{"formula": "SrCuBi", "sg": "P-6m2", "case": "(11-20) surface plane, 9.1 Å thick", "xc": "r2SCAN+rVV10+SOC", "remark": "doubtful: it includes the strain energy of another functional's geometry", "surface energy [J/m²]": 0.9}
{"formula": "LaNi2SbN", "sg": "Cmcm", "case": "(100) surface plane, 5.6 Å thick", "xc": "r2SCAN meta-GGA", "surface energy [J/m²]": 1.4}
{"formula": "Cd3ZnS4", "sg": "R3m", "case": "(11-20) surface plane, 8.1 Å thick", "xc": "r2SCAN meta-GGA", "surface energy [J/m²]": 0.4}
{"formula": "Pd2Ni", "sg": "I4/mmm", "case": "(001) surface plane, 5.4 Å thick", "xc": "DFT (PBEsol)", "surface energy [J/m²]": 1.8}
{"formula": "CdZn2S3", "sg": "Imm2", "case": "(100) surface plane, 9.7 Å thick", "xc": "r2SCAN meta-GGA", "surface energy [J/m²]": 0.5}
{"formula": "RbGaSbH", "sg": "P3m1", "case": "(11-20) surface, 4.4 Å film", "xc": "r2SCAN meta-GGA", "surface energy [J/m²]": 0.4}
{"formula": "Na2MgSnSe4", "sg": "I-4", "case": "(100) surface plane, 13.8 Å thick", "xc": "DFT-LDA", "remark": "doubtful: it includes the strain energy of another functional's geometry", "surface energy [J/m²]": 0.4}
{"formula": "Sr3PdSn3Bi2", "sg": "P-62m", "case": "(10-10) surface plane, 21.2 Å thick", "xc": "r2SCAN meta-GGA", "surface energy [J/m²]": 0.4}
{"formula": "Nb4SnC2P", "sg": "P-6m2", "case": "(11-20) surface plane, 8.1 Å thick", "xc": "DFT (PBEsol)", "surface energy [J/m²]": 2.6}
{"formula": "CeCuOTe", "sg": "P4/nmm", "case": "(100) surface plane, 6.0 Å thick", "xc": "PBEsol+SOC", "surface energy [J/m²]": 0.7}
{"formula": "Ti6CoS2", "sg": "P-62m", "case": "(10-10) surface, 5.8 Å film", "xc": "r2SCAN meta-GGA", "surface energy [J/m²]": 1.6}
{"formula": "Nb2W2Mo", "sg": "Fmm2", "case": "(010) surface, 4.5 Å film", "xc": "BEEF-vdW", "remark": "doubtful: it includes the strain energy of another functional's geometry", "surface energy [J/m²]": 2.8}
{"formula": "Y3AsS2", "sg": "P-3m1", "case": "(10-10) surface, 13.6 Å film", "xc": "PET-OMAD-S (machine-learned potential)", "surface energy [J/m²]": 1.2}
{"formula": "TiIrAl2", "sg": "I-4m2", "case": "(100) surface plane, 7.8 Å thick", "xc": "r2SCAN meta-GGA", "surface energy [J/m²]": 1.9}
{"formula": "RbK2Bi", "sg": "P-6m2", "case": "(11-20) surface plane, 9.3 Å thick", "xc": "r2SCAN meta-GGA", "surface energy [J/m²]": 0.3}
{"formula": "Ca4AuSnN2", "sg": "Amm2", "case": "(010) surface, 5.2 Å film", "xc": "HSE06 hybrid DFT", "remark": "doubtful: it includes the strain energy of another functional's geometry", "surface energy [J/m²]": 1.2}
{"formula": "MoCr", "sg": "Pm-3m", "case": "(110) surface plane, 6.3 Å thick", "xc": "r2SCAN meta-GGA", "surface energy [J/m²]": 3.3}
{"formula": "ScRhAs", "sg": "P-62m", "case": "(10-10) surface plane, 5.7 Å thick", "xc": "r2SCAN meta-GGA", "surface energy [J/m²]": 1.7}
{"formula": "Pb2FeBiO6", "sg": "C2/m", "case": "(010) surface, 8.5 Å film", "xc": "HSE06 hybrid DFT", "remark": "not the ground state; doubtful: it includes the strain energy of another functional's geometry", "surface energy [J/m²]": 0.3}
{"formula": "SrRhCoSi2", "sg": "I-4m2", "case": "(100) surface plane, 8.0 Å thick", "xc": "DFT (PBEsol)", "surface energy [J/m²]": 1.6}
{"formula": "Co", "sg": "P6/mmm", "case": "(0001) surface plane, 11.2 Å thick", "xc": "DFT (PBEsol)", "surface energy [J/m²]": 3.2, "observed": "Co (phase not stated): mean surface energy 2.282 J/m² (high temperature, printed temperature unit doubtful)"}
{"formula": "In3Ga2As5", "sg": "C2", "case": "(100) surface plane, 9.4 Å thick", "xc": "DFT-LDA", "remark": "doubtful: it includes the strain energy of another functional's geometry", "surface energy [J/m²]": 1.0}
{"formula": "CdHg2Se3", "sg": "Cc", "case": "(010) surface plane, 6.5 Å thick", "xc": "HISS", "remark": "doubtful: it includes the strain energy of another functional's geometry", "surface energy [J/m²]": 0.3}
{"formula": "La2Sc4Ge3O2", "sg": "I4/mmm", "case": "(101) surface plane, 8.4 Å thick", "xc": "r2SCAN+rVV10", "surface energy [J/m²]": 1.4}